Computed values

- free-standing (100) slab of polar orthorhombic (Pca21) ZrO2 with 2 cation layers, clean slab with relaxed in-plane lattice vectors, areas from the initial (as-cut) cell, polar axis along [001]: LDA on r2SCAN+rVV10 geometries (remark: not checked against measurements) E_rel of the parent crystal (reference: bulk monoclinic P21/c) 40.1 meV per cation
- free-standing (101) slab of tetragonal (P42/nmc) HfO2 with 5 cation layers, hkl relative to a 3.6 Å × 3.6 Å × 5.2 Å cell, unpassivated: one-shot HSE06 on r2SCAN+rVV10 orbitals and geometries (remark: not checked against measurements) E_rel of the parent crystal (reference: bulk monoclinic P21/c) 155.5 meV per cation